Simulation summary

aq. HO2⁻ oxidation of Si(SiH3)(OH)2-SiH3 (Si-Si bond, Si cluster model), stepwise oxidation mechanism, 4 additional explicit waters, etchant concentration 1 mol/L by LC-ωPBE-D3(BJ)/SMD//B3LYP-D4 (remark: this method missed its lab check) -> Gibbs energy of activation at 25 °C taken as the largest increase from the reactants or any preceding minimum 55.3 kJ/mol, log10 of the pseudo-first-order Eyring rate constant per bond in s⁻¹ at 25 °C and 1 mol/L etchant 3.1
H3O⁺-assisted cleavage of the Hf–N bond in Hf(OH)3-NHHf(OH)3 (a model cluster for the oxidized hafnium nitride surface) by HF in water, 3 more waters included explicitly, 1 mol dm⁻³ etchant with its components already associated, metal first takes up the new ligand by ωB97M-V/C-PCM//B3LYP-D4 (remark: this method missed its lab check; the metal has fewer neighbors than in many solids, so may react far more easily than its film; the metal may hold too few waters; ωB97M-V's barriers on metals are below measured ones; forms with a further bridge, which can be much lower, were left out) -> Gibbs energy of activation at 25 °C taken as the largest increase from the reactants or any preceding minimum 64.3 kJ/mol, log10 k (Eyring, per bond, k in s⁻¹, 25 °C, 1 M preassociated etchant) 1.5
the aqueous cleavage of the Si-Si bond of SiF3-SiH(SiH3)2 (a cluster model of silicon) by HF, 3 further explicit waters, etchant at 1 mol/L, associative path by LC-ωPBE-D3(BJ)/SMD//B3LYP-D4 (remark: this method missed its lab check; B3LYP-D4 and ωB97M-V disagree, so the saddle may be misplaced; a lower path may exist) -> Gibbs energy of activation at 25 °C taken as the largest increase from the reactants or any preceding minimum 105.5 kJ/mol, log10 of the pseudo-first-order Eyring rate constant per bond in s⁻¹ at 25 °C and 1 mol/L etchant -5.7
the aqueous cleavage of the Si-N bond of Si(NH2)2(OH)-NHSiH3 (a cluster model of silicon nitride) by F⁻, 2 further explicit waters, etchant at 1 mol/L, associative path by r²SCAN-D4/SMD//B3LYP-D4 (remark: this method missed its lab check; ωB97M-V's Si-N barriers are far below those from measured etch rates) -> Gibbs energy of activation at 25 °C taken as the largest increase from the reactants or any preceding minimum 51.5 kJ/mol, log10 of the pseudo-first-order Eyring rate constant per bond in s⁻¹ at 25 °C and 1 mol/L etchant 3.8